Computed values

crystal; space group; system; theory; workfunction [eV]
V5W3; Cmmm; (010) surface, ending in V2W2 over V3W; DFT (r2SCAN); 4.94
(0001)-oriented Zr₆InSn surface; P6̄m2, No. 187; outermost layer Zr₃In, subsurface Zr₃Sn; DFT (r2SCAN); 4.10
(101̄0)-oriented MgGa₂ surface; P6₃/mmc, No. 194; outermost layer Mg, subsurface Ga; DFT (r2SCAN); 3.49
Ti4CO5; C2/m; (001) surface, ending in O over O and Ti; r2SCAN+U; 5.64
(010)-oriented Co₂AlB₂ surface; Cmmm, No. 65; outermost layer half a plane of Al, subsurface Co; DFT (r2SCAN); 4.55
Ge2Sb2S5; P-3m1; (01-13) surface, ending in S over Ge2Sb2S; r2SCAN+rVV10; 4.46
(001)-oriented BaCrN₃ surface; P2₁/m, No. 11; outermost layer N, subsurface N and Ba; DFT (r2SCAN); 2.64
(102̄)-oriented Nb₂S₃ surface; P2₁/m, No. 11; outermost layer S, subsurface Nb (out of NbS) and S; DFT (r2SCAN); 5.16
(112̄0)-oriented Nb₃Te₄ surface; P6₃/m, No. 176; outermost layer Nb, subsurface Te (out of NbTe₂), 2 Te (out of NbTe₂), Nb and Nb; r2SCAN+rVV10; 3.98
(001)-oriented Ni₃Sn₂ surface; Pnma, No. 62; outermost layer Sn, subsurface 3 Ni; DFT (r2SCAN); 4.70
(100)-oriented DyMnB₄ surface; Pbam, No. 55; outermost layer B (out of DyMnB), subsurface B, DyMn (out of DyMnB), B, B, B, B, DyMnB, B, B, DyMnB and B; DFT (r2SCAN); 4.36
(0001)-oriented Y₃Mg₃IrPd₂ surface; P6̄2m, No. 189; outermost layer Y₃Ir, subsurface Mg₃Pd₂; DFT (r2SCAN); 3.24